Computed values

crystal & symmetry & case & theory & remark & result \\
\hline
diamond-cubic Ge & Fd-3m & interstitial O, at the measured lattice, charge 0, C1 but nearly C2 symmetry, local vibrational mode: the highest of 2, an asymmetric Ge-O-Ge stretch & RPBE & - & harmonic vibrational frequency (64-site supercell, single k-point) 775 cm-1 \\
otherwise clean Si(001)-2×1 & - & band of the Si-Si stretch of SiH bonded to Ge and two Si (mixed with the motion of the slab's own bonds; one mode per cell) at the reacting site after the step SiH2* → SiH* + H* (bridging neighbouring atoms of two dimers in one row (Si and Ge)), 2.4 nm² cell & PBEsol & the product may have lower forms & harmonic vibrational wavenumber ν̃ 472 cm-1 \\
monoclinic HfO2 & P21/c & C on O's site next to Sr on Hf's site, charge -1, at a 3-fold site of O, C1 symmetry, local vibrational mode: the only one, mainly a stretch of O-C & r2SCAN & its lab check passed, but had no case like this & ω$_{harm}$ 873 cm-1; harmonic LVM frequency (defect carbon as ¹³C instead of ¹²C) 849 cm-1; harmonic vibrational frequency with ¹⁸O substituted for ¹⁶O at an O site 1.48 Å from the defect C atom 863 cm-1 \\
β-Si$_{3}$N$_{4}$(0001) with 6.0 NH$_{2}$/nm² and 6.0 NH/nm² & - & band of the rock of NH2 bonded to Si (the lower in wavenumber of 2 such; one mode per cell) at the reacting site after the step N-H* + HfCp(NMe2)3 → N-Hf(C5H5)(NMe2)2* + HNMe2, supercell cross-section 1.5 nm² & rev-vdW-DF2 & such values missed their lab check in r2SCAN+rVV10; the product may have lower forms; less sure, as it couples to atoms that were held & harmonic vibrational wavenumber ν̃ 838 cm-1 \\
a-SiO$_{2}$ surface at a coverage of 4.1 OH/nm² & - & band of the Si-C stretch of CH3 bonded to Si (mixed with the motion of the slab's own bonds; one mode per cell) at the reacting site after the step O-H* + SiMe3Cl → O-SiMe3* + HCl, supercell cross-section 1.5 nm² & PBEsol & such values missed their lab check in r2SCAN+rVV10; one small patch, and a learned potential made the glass; the product may have lower forms; less sure, as it couples to atoms that were held & harmonic vibrational wavenumber ν̃ 679 cm-1 \\
4H-silicon carbide & - & (C$_\text{i}$ + H$_\text{i}$) complex, 4H polytype, charge 0, Cs symmetry, local vibrational mode: the highest of 7, mainly a stretch of C-H & PBEsol at r²SCAN's lattice & - & ω$_{harm}$ 2769 cm-1 \\
hydroxylated α-Al2O3(0001), with 5.1 terminal OH and 5.1 bridging OH per nm² & - & band of the Al-O stretch of OH bonded to Al (mixed with the motion of the slab's own bonds; 7 modes per cell), 1.4 nm² cell & PBEsol & such values missed their lab check in r2SCAN+rVV10 & harmonic band position averaged over modes with intensities as weights 851 cm-1 \\
cubic indium oxide & - & (N$_\text{O}$ + H$_\text{i}$) complex, charge 0, C1 symmetry, local vibrational mode: the 3rd highest of 4, a bend or wag of H across its bond to N & RPBE at r²SCAN's lattice & - & ω$_{harm}$ 779 cm-1 \\